DFT results

PET-OMat-S+D3(BJ) (machine-learned potential) gives neutral S on the Se site (S_{Se}) (next to 3 Sn) in ZrSn2S4Se2 in P3m1 (36-atom cell, from the pure elements) a formation energy of -0.33 eV. PET-MAD-S 1.6 (machine-learned potential) predicts that a neutral C-on-N antisite (site 3 of 4) in Hf4TiCN4 in Cm (30-atom cell, from the pure elements) has a formation energy of 1.20 eV. PET-OMat-S (machine-learned potential) predicts that a neutral vacancy on the O sublattice (V_{O}) in SiO2 in P3_121 (27-atom cell, Si-rich) has a formation energy of 1.12 eV. SevenNet-0 (machine-learned potential) predicts that a neutral vacancy on the In sublattice (V_{In}) in InAlO3 in R32 (40-atom cell, from the pure elements) has a formation energy of 6.57 eV. DFT-LDA predicts that a neutral vacancy on the Nb sublattice (V_{Nb}) in NbSnS4 in P3m1 (24-atom cell, from the pure elements) (remark: doubtful: it includes the strain energy of another functional's geometry) has a formation energy of 4.81 eV. PBE+D3 gives a neutral interstitial Li atom (Li_{i}) in SnSi7C8 in Pm (32-atom cell, from the pure elements) (remark: doubtful: it includes the strain energy of another functional's geometry) a formation energy of 2.35 eV. DFT-LDA gives a neutral N self-interstitial (N_{i}) in TaVN in P4/nmm (24-atom cell, from the pure elements) (remark: doubtful: it includes the strain energy of another functional's geometry) a formation energy of -2.35 eV. PET-OMat-S (machine-learned potential) predicts that a neutral Hf self-interstitial (Hf_{i}) in HfZr4C2N3 in C2/m (30-atom cell, from the pure elements) has a formation energy of 8.69 eV. PET-OMat-S+D3(BJ) (machine-learned potential) predicts that a neutral vacancy on the Ga sublattice (V_{Ga}) (site 2 of 2) in 3R-GaSe (under -1% of biaxial strain in the (0001) plane, 28-atom cell, Ga-rich) has a formation energy of 2.04 eV. GGA-PBE gives a neutral Ga vacancy in GaAl2BN4 in Aem2 (32-atom cell, from the pure elements) a formation energy of 5.95 eV. GGA-PBEsol gives neutral Sn on the Ge site (Sn_{Ge}) in Mg2SnGeO6 in R3 (40-atom cell, from the pure elements) a formation energy of 0.48 eV. PET-OMAD-S (machine-learned potential) predicts that a neutral vacancy on the Se sublattice (V_{Se}) in MoNbS2Se2 in P-6m2 (24-atom cell, from the pure elements) (remark: doubtful: it includes the strain energy of another functional's geometry) has a formation energy of 2.40 eV. WC gives a neutral vacancy on the Pt sublattice (V_{Pt}) in PtCu4 in R-3m (35-atom cell, Cu-rich) (remark: doubtful: it includes the strain energy of another functional's geometry) a formation energy of 1.09 eV. DFT-LDA predicts that a neutral vacancy on the Ta sublattice (V_{Ta}) in TaNbC in P2/m (24-atom cell, from the pure elements) has a formation energy of 5.33 eV. GGA-PBE predicts that a neutral vacancy on the Ga sublattice (V_{Ga}) in GaAlN2 in P3m1 (36-atom cell, from the pure elements) (remark: doubtful: it includes the strain energy of another functional's geometry) has a formation energy of 7.15 eV. GGA-PBEsol predicts that a neutral vacancy on the Ce sublattice (V_{Ce}) in Ag2CeYSe4 in C2/m (32-atom cell, from the pure elements) has a formation energy of 3.14 eV.